| compound | symmetry | functional | remark | result |
|---|---|---|---|---|
| VAsO2Br | P21/m | r2SCAN+U | - | net moment 0.00 μB/atom |
| ZrRhP | P21/m | r2SCAN | - | colour CIELAB (L*) 78; colour CIELAB (a*) -2; colour CIELAB (b*) 3; colour CIELAB (C*) 3 |
| CuCeAsH | P-3m1 | HSE06 | - | calculated least direct gap 0.36 eV |
| Nb2As | Pnma | r2SCAN | - | volume 17.0 Å³/atom |
| Pt4RuNb5 | P4/mmm | r2SCAN | - | elastic constant (C11) 420 GPa; elastic constant (C12) 108 GPa; elastic constant (C13) 189 GPa; elastic constant (C33) 395 GPa; elastic constant (C44) 126 GPa; elastic constant (C66) 45.2 GPa |
| PaLiNSe | R-3m | HSE06 | HSE06's gap comes out well under the semilocal one, so its electrons may have settled in another state | calculated band gap 0.24 eV |
| V6ScGe6 | P6/mmm | r2SCAN | - | mean interband ε2 from 800 to 2500 nm 45 |
| SnCu4Ge | Cmcm | r2SCAN | - | unscreened plasma energy of free electrons 6.61 eV; least unscreened plasma energy over polarisations 5.54 eV; lowest plasmon 15.70 eV; plasmonic quality −ε1/ε2 at 633 nm 1.1; sunlight absorbed by an opaque piece 25 %; daylight through a 10 nm film 26 % |